First-principles data

VZrHfTe$_{6}$ (P3m1) by DFT (LDA) → total magnetic moment per atom 0.12 μB/atom
Ni$_{2}$PbO$_{3}$ (Cmmm), at 6 GPa by DFT (LDA) → total magnetic moment per atom 0.07 μB/atom